crystal & system & theory & remark & result \\
\hline
Co(0001) + 14.3 H/nm² (adsorbed on the bare surface) & 0.63 nm² surface cell & r2SCAN+rVV10 & - & mean Bader charge (added H bonded to 3 Co, in an hcp hollow) -0.34 e; mean H-Co bond length (added H bonded to 3 Co, in an hcp hollow) 1.732 Å \\
initially bare 4H-SiC(11-20) slab + 18.6 Cl nm⁻² & 1.07 nm² surface cell & r2SCAN+rVV10 & a rebuilt layer, which a real surface needn't reach & mean QTAIM (Bader) atomic charge of added Cl bonded to 1 Si -0.76 e; average Cl–Si bond length of added Cl bonded to 1 Si 2.039 Å \\
rearranged form of fluorinated α-Al2O3(1-102), with terminal F and bridging F, after adsorbing 3.3 HF per nm² & 1.22 nm² surface cell & r2SCAN+rVV10 & a rebuilt layer, which a real surface needn't reach & mean QTAIM (Bader) atomic charge of added F bonded to 2 Al -0.90 e; average F–Al bond length of added F bonded to 2 Al 1.842 Å \\
hydroxylated monoclinic ZrO2(001), with 7.5 bridging OH per nm², after adsorbing 7.5 HCl per nm² & 1.07 nm² cell & r2SCAN+rVV10 & a rebuilt layer, which a real surface needn't reach & mean QTAIM (Bader) atomic charge of added H bonded to 1 O 0.64 e; average H–O bond length of added H bonded to 1 O 0.996 Å \\
GaN(0001) with 7.6 × 10¹⁴ HCl/cm² adsorbed on an initial termination of 75% Ga–OH and 25% Ga–H2O & 1.05 nm² surface cell & r2SCAN+rVV10 & a rebuilt layer, which a real surface needn't reach; the polar slab has an unscreened field; the starting surface has a lower form & mean QTAIM (Bader) atomic charge of added Cl bonded to 1 Ga -0.64 e; average Cl–Ga bond length of added Cl bonded to 1 Ga 2.227 Å \\
Si(111) (top Si atoms each bonded to one OH) after replacing 0.9 OH/nm² with F & 1.15 nm² surface cell & r2SCAN+rVV10 & - & mean QTAIM (Bader) atomic charge of added F bonded to 1 Si -0.88 e; average F–Si bond length of added F bonded to 1 Si 1.623 Å \\
HBr/a-InGaZnO4 (coverage 12.0 nm⁻², clean starting surface) & 1.16 nm² surface cell & r2SCAN+rVV10 & a rebuilt layer, which a real surface needn't reach; one patch of a glass that a learned potential made & mean QTAIM (Bader) atomic charge of added H bonded to 1 O 0.62 e; average H–O bond length of added H bonded to 1 O 0.985 Å \\
initially bare Cu2O(111), after adsorbing 4.8 HCl per nm² & 1.24 nm² cell & r2SCAN+rVV10 & a rebuilt layer, which a real surface needn't reach & mean QTAIM (Bader) atomic charge of added Cl bonded to 1 Cu -0.60 e; average Cl–Cu bond length of added Cl bonded to 1 Cu 2.084 Å \\
initially bare W(110), after adsorbing 3.5 Br per nm² & 0.85 nm² cell & r2SCAN+rVV10 & - & mean QTAIM (Bader) atomic charge of added Br bonded to 3 W -0.54 e; average Br–W bond length of added Br bonded to 3 W 2.694 Å \\
(2×1)-reconstructed Ge(100) with OH/H-capped dimers (one of each per dimer, every OH on the same side of the row) after OH→Cl exchange of 0.8 per nm² & 1.28 nm² surface cell & r2SCAN+rVV10 & - & mean QTAIM (Bader) atomic charge of added Cl bonded to 1 Ge -0.57 e; average Cl–Ge bond length of added Cl bonded to 1 Ge 2.202 Å \\
initially clean cubic TaN(100) after adsorption of 5.2 O atoms per nm² & 0.77 nm² surface cell & r2SCAN+rVV10 & a rebuilt layer, which a real surface needn't reach; the starting surface has a lower form & mean QTAIM (Bader) atomic charge of added O bonded to 2 Ta -1.17 e; average O–Ta bond length of added O bonded to 2 Ta 1.909 Å \\